Computed values

* adsorbed atomic Br on Si-terminated Mo$_5$Si$_3$(110): detailed balance with unit sticking on RPBE//rev-vdW-DF2 (remark: the same calculation in rev-vdW-DF2 missed its lab check on binding energies) log10 of the desorption rate constant in s⁻¹ (200 °C) -16.2, log10 of the desorption rate constant in s⁻¹ (300 °C) -10.9, log10 of the desorption rate constant in s⁻¹ (400 °C) -7.2
* SiH on Si-terminated h-MoSi$_2$(10$\bar{1}$1): rev-vdW-DF2 shortest bond from adsorbate Si to surface Si 2.44 Å, shortest bond from adsorbate Si to surface Mo 2.59 Å, Si-H bond length within the adsorbate 1.50 Å
* a-SiO$_2$ with a surface OH coverage of 4.1 per nm², reaction O-H* + Hf(NMe2)4 → O-Hf(NMe2)3* + HNMe2 (Hf(NMe2)4 = tetrakis(dimethylamido)hafnium) at a full inhibitor layer of acetic acid (bound by AcOH + OH* → C2H3O2* + H2O; 3.4 per nm²), 1.45 nm² cell, gas at 10 Pa: transition-state theory on rev-vdW-DF2//r²SCAN+rVV10 (remark: not checked against measurements; from a constrained structure, not a true saddle; one patch of a glass that a learned potential made; the slab has a lower form; with estimated vibrations) log10 of the rate constant of the reaction from the adsorbed state in s⁻¹ (250 °C) 2.2
* amorphous In-Ga-Zn oxide (In:Ga:Zn = 3:1:2), O atom (bonded to 2 Ga and 1 Zn; to 1 In and 2 Ga without the defect; 2.98 Å from the defect) at an O vacancy holding one H (charge -1; as H on metal; the missing O was bonded to 1 In, 1 Ga and 2 Zn; nearest metals Zn at 1.9 Å, Ga at 1.9 Å, Zn at 2.4 Å, In at 3.2 Å and Ga at 3.4 Å): LAK on r²SCAN geometries (remark: such values missed their lab check; a learned potential made the glass; it may ionize in a larger cell; metals trap two of the electrons, and in HSE06 such forms are almost never as stable as charge +1) quadrupole coupling C_Q of ¹⁷O 4.83 MHz
* ruthenium monosilicide (RuSi) (Pm$\bar{3}$m, no. 221), Cl in an interstitial position (Cl$_{\mathrm{i}}$), most stable site, Cl next to 2 Si and 4 Ru: r2SCAN shortest Cl-Si distance 2.11 Å, shortest Cl-Ru distance 2.39 Å, distance of Cl from the nearest ideal Si site 1.46 Å
* the aqueous cleavage of the Si-N bond of Si(NH2)3-NHSi(CH3)3 (a cluster model of SiCN) by HF with H3O⁺, 3 further explicit waters, etchant at 1 mol/L, its parts already together, associative path: PBE0-D3(BJ)/SMD//B3LYP-D4 (remark: this method missed its lab check; the change with temperature is unreliable; probably overstates the barrier, as another protonated group would leave first; ωB97M-V's Si-N barriers are far below those from measured etch rates) log10 of the Eyring rate per bond in s⁻¹ (80 °C, 1 mol/L of preassociated etchant) 4.2
* an isolated pair of neutral Mn and Tl atoms, lowest electronic state found, relative to the separate atoms: scalar-relativistic PBE0 (remark: not checked against measurements) interaction energy (0.7 Å apart) 777.2 eV, interaction energy (0.8 Å apart) 457.0 eV, interaction energy (0.9 Å apart) 282.6 eV
* clean NiAl(110), C atom (bonded to H and C, and to Al and 2 Ni of the surface; one of 2 alike) of intact adsorbed C2H2, coverage 1.08 per nm²: RPBE ΔSCF on r²SCAN+rVV10 geometries (remark: not checked against measurements) core-level C 1s binding-energy shift (relative to C bonded to H and C in gaseous C2H2, after adding the adsorbate-free surface's work function) -3.11 eV
* amorphous multicomponent oxide with In, Ga and Zn cations in a mole ratio of 5:1:6, O atom (neighbours Zn at 1.93 Å (which has 5 O), In at 2.16 Å (6 O), In at 2.22 Å (6 O), In at 2.41 Å (6 O)), defect-free, quenched sample 4, 1 eV broadening, energy scale calibrated to ZnO's measured peak: r²SCAN with a full core hole (remark: not checked against measurements; a learned potential made the glass) peak cross-section of the O K-edge absorption (1st of 2 peaks) 1.12 Mb, peak cross-section of the O K-edge absorption (2nd of 2 peaks) 0.90 Mb
* hydroxylated monoclinic HfO$_2$ ($\bar{1}$11) slab, 2.3 terminal OH and 2.3 bridging OH per nm², 0.8 OH per nm² replaced by Cl, 1.31 nm² cell: r²SCAN+rVV10 highest occupied level of the slab (relative to vacuum) -6.71 eV, lowest unoccupied level of the slab (relative to vacuum) -1.93 eV
* the second intermediate in the aqueous cleavage of the Si-O bond of SiF-O at a corner of the cage Si4O6, whose other corners bear H (a cluster model of SiO2) by H3PO4, 3 further explicit waters, etchant at 1 mol/L, associative path; at this point: adduct: ωB97M-V/SMD//B3LYP-D4 Si-O Wiberg bond order (bond to the leaving group) 0.55, intrinsic atomic orbital charge on the central Si 1.85 e, intrinsic atomic orbital charge on the leaving O -1.00 e
* gas-phase reaction e + GaO → Ga⁺ + O + 2e: PBE0-D3(BJ)//ωB97X-D3(BJ) (remark: not checked against measurements) thermochemical threshold energy at 0 K 10.07 eV